Calculated properties

Calculations on nitrogen on the oxygen site with added hydrogen near the interface of a-Al₂O₃ on a-InGaZnO₄ (in the amorphous InGaZnO₄, 0.2 Å away from interface 1) with HSE06 (remark: one site in one model; a metastable level; the glass itself may hold the carrier; the passivant doesn't stay bonded at the defect; includes a wider rearrangement of the stack; its depth differs with its charge; this method missed its lab check) yield a transition level above valence band of amorphous InGaZnO4 (+5/+4) of 2.48 eV and a transition level above valence band of amorphous InGaZnO4 (+4/+3) of 2.44 eV.

With TASK, we obtain for oxygen vacancy near the a-SiO₂/a-InGaZnO₄ interface (in the amorphous InGaZnO₄, 0.7 Å away from interface 2) (remark: one site in one model; one charge is only metastable; the glass itself may hold the carrier; includes a wider rearrangement of the stack; the same calculation in HSE06 missed its lab check) a transition level above valence band of amorphous InGaZnO4 (0/-2) of 3.32 eV and a transition level above valence band of amorphous InGaZnO4 (-1/-2) of 3.44 eV.

Calculations on C on O's site with added F near the interface of amorphous HfO2 on amorphous InGaZnO4 (6.1 Å into the amorphous InGaZnO4 from interface 1) with HSE06 (remark: one site in one model; a metastable level; includes a wider rearrangement of the stack; this method missed its lab check) yield a transition level above valence band of amorphous InGaZnO4 (+4/+3) of 0.79 eV.